{"compound": "Ge at the coincidence interface of Mo(110) with bcc Ta(110)", "system": "one solute atom per 0.63 nm², matched at 9:8 surface cells, rotated by 19.5°, Ta strained by 1.1% and 1.1%", "method": "DFT-r2SCAN", "remark": "not checked against measurements; an idealized interface, with no sites tried inside the Ta; an atom of the conductor has entered the other material", "E(solute on Ta fracture surface) − E(substitutional solute in bulk Mo) [eV]": -2.17}
{"compound": "zinc-blende AlAs", "space_group": "F-43m", "system": "Be on Al's site next to a vacancy of As, charge 0, C3v symmetry, local vibrational mode: the 2nd highest of 2, in a phonon gap", "method": "PBEsol at r²SCAN's lattice", "remark": "its lab check passed, but had no case like this", "harmonic wavenumber for a supercell of 64 lattice sites with single-k-point sampling [cm^-1]": 251}
{"compound": "formation of Al(CH3CH(CH2)CH3)* and F* from Al(CH3CH(CH2)CH3)F* on the Al-terminated (100) facet of NiAl", "method": "RPBE//rev-vdW-DF2", "remark": "this method puts whole depositions too far uphill", "reaction energy relative to isolated adsorbed species, without coadsorbate interactions [eV]": -0.55}
{"compound": "clean Nb(110)", "system": "ordered monolayer of the thiol C12H26S (R-SH → RS* + ½ H2, R = dodecyl)", "method": "rev-vdW-DF2", "remark": "this kind of calculation missed its lab check", "surface density that minimises the energy per adsorbed molecule (3.72, 4.34 and 5.21 compared) [molecules/nm²]": 4.34}
{"compound": "Mo", "space_group": "No. 229", "system": "pair of substitutional tantalum (replacing molybdenum) and interstitial carbon atoms, 108-site supercell, 2.22 Å apart, sharing 4 host neighbours, C beside 5 Mo", "method": "RPBE on rescaled r²SCAN geometries", "remark": "not checked against measurements", "binding energy Eb (positive values indicate an attractive interaction) [eV]": 0.145}
{"compound": "LaAlO3 glass", "system": "one He atom", "method": "r²SCAN+rVV10", "remark": "not checked against measurements; a learned potential made the glass; in some cells the top is approximate, as no saddle converged", "median activation energy of permeability for 5 model cells (peak of the lowest-barrier path across the glass, gas-phase reference) [eV]": 1.20, "ZPE-corrected Ea for permeation (energy maximum on the lowest-barrier route through the amorphous solid, relative to the free gaseous permeant, median of 5 cells) [eV]": 1.26}
{"compound": "CH adsorbed on the mixed aluminum/rhodium-terminated (110) face of RhAl already covered with 5.9 Al(CH3) species per square nanometer", "system": "1.01 nm² cell", "method": "rev-vdW-DF2", "remark": "an adsorbed state may be short-lived", "total net Bader charge summed over the adsorbate atoms [e]": -1.06, "adsorption-induced work function change [eV]": -0.03, "top harmonic vibrational frequency of the adsorbed species [cm^-1]": 3021}
{"compound": "a bilayer of HfSSe (S-Hf-Se from the bottom) on GaSe in AbbA AcB stacking", "system": "sites lettered from the bottom, anions in capitals, strained to a common lattice", "method": "HSE06-D3(BJ) on r²SCAN+rVV10 geometries", "remark": "not checked against measurements", "potential step (top vacuum minus bottom vacuum) [mV]": -106.0}
{"compound": "dissociation step *CF3C(O)2CC(CF3)O → *CC(CF3)O + *CF3C(O)O on the (100) facet of Rh", "method": "harmonic transition-state theory on RPBE//rev-vdW-DF2", "log10 kf(200 °C) in s⁻¹": 8.2, "log10 kf(300 °C) in s⁻¹": 9.1, "log10 kf(400 °C) in s⁻¹": 9.8, "common logarithm of the rate constant of the back reaction in s⁻¹ per site, at 300 °C and unit coverages": -5.2}
{"compound": "orthorhombic (Pca2_1) Hf0.5Zr0.5O2(001) ferroelectric capacitor with O-terminated RuO2(100) electrodes at zero bias", "system": "8 cation planes thick, ordered alloy, rutile RuO2 strained to fit the film, abrupt single-domain model, polarization counted from cubic fluorite, with 1/2 O removed and 1/2 N added for each outermost cation at its top interface, polarized away from the top interface", "method": "PBEsol on r²SCAN+rVV10 geometries", "remark": "not checked against measurements; an electrode reconstructed; an energy is sensitive to spin; the reference film became distorted at an interface; includes any change in the interface's reconstruction", "energy change from the stoichiometric interface (relative to O2 and N2 at 0 K, uncorrected) [eV per O replaced]": 2.48}
{"compound": "(101)-oriented alpha-cristobalite SiO2 with 4.9 Q3 Si-OH surface sites per nm²", "system": "band of the O-H stretch of weakly hydrogen-bonded OH bonded to Si (the lower in wavenumber of 2 such; one mode per cell) at the reacting site before the step O-HfBr3* + H → O-HfBr2* + HBr (earlier: HfBr4 binds at O-H and loses Br as HBr), 1.6 nm² cell", "method": "DFT-PBEsol", "remark": "not checked against measurements", "IR intensity per cell with the field normal to the surface [km/mol]": 140}
{"compound": "Ge(111), with one H on each top Ge atom", "system": "etch step (*Ge)3GeBr + HBr(g) → (*Ge)2GeBr2 + *GeH (HBr breaking the Ge-Ge back bond), 1.25 nm² cell", "method": "r²SCAN+rVV10", "remark": "this method missed its lab check on barriers", "intrinsic activation barrier (referenced to the adsorbed reactants) [eV]": 1.93, "ΔE‡ measured from the separated reactants [eV]": 1.71, "Ea,rev [eV]": 1.23}
{"compound": "wurtzite GaN", "space_group": "P63mc", "system": "P on N's site next to interstitial Be, charge +2, Cs symmetry, local vibrational mode: the 5th highest of 6, in a phonon gap", "method": "DFT-r2SCAN", "fractional contribution to the mode's kinetic energy from the largest contributor of 3 nitrogen atoms 1.70 Å from the defect's beryllium": 0.33, "fraction of the mode's kinetic energy on an N atom 1.70 Å from the defect's Be (2nd largest fraction among 3 such atoms)": 0.31, "fraction of the mode's kinetic energy localized on the defect's Be atom": 0.15, "fraction of the mode's kinetic energy on a Ga atom 2.30 Å from the defect's Be atom (larger fraction of 2 such atoms)": 0.05, "lower of the kinetic energy distribution (KED) fractions for the 2 gallium atoms 2.30 Å from the defect's beryllium": 0.04, "kinetic energy distribution (KED) fraction for the 3rd most contributing of 3 N atoms located 1.70 Å from the defect Be": 0.02}
{"compound": "bare (110) face of GaAs", "system": "N atom (bonded to 2 C and Zr; one of 2 alike) of intact adsorbed Zr(NMe2)4, coverage 0.74 per nm²", "method": "r²SCAN ΔSCF on r²SCAN+rVV10 geometries", "remark": "not checked against measurements", "change in N 1s binding energy from that of N bonded to 2 C and Zr in tetrakis(dimethylamino)zirconium vapour [eV]": 0.35, "initial-state contribution to the N 1s core-level shift relative to N bonded to 2 C and Zr in gas-phase Zr(NMe2)4 [eV]": 1.71, "core-hole screening contribution to the nitrogen 1s shift relative to N bonded to 2 C and Zr in gaseous Zr(NMe2)4 [eV]": -1.36}
{"compound": "Ru(0001) with hcp-site O at one-quarter-monolayer coverage in a (2×2) arrangement", "system": "band of the bend of CH bonded to two C and Ru (mixed with the C-C stretch of CH bonded to two C and Ru; the 3rd highest in wavenumber of 5 such; 6 modes per cell) at the reacting site after the step RuCp2 → C10H9Ru* + H* (RuCp2 dissociates at a C-H bond of a ring), 1.0 nm² cell", "method": "r²SCAN+rVV10", "remark": "the product may have lower forms", "relative weight of the specified vibration in the band [%]": 63}
{"compound": "LaCl3(10-10)", "system": "reaction La(NH2)* + 2 Cl* → La vacancy + LaCl2(NH2)(g) at a top La atom (originally bonded to 8 Cl), 1.96 nm² cell", "method": "rev-vdW-DF2//r²SCAN+rVV10", "remark": "not checked against measurements", "desorption energy of the etching product [eV]": 4.62}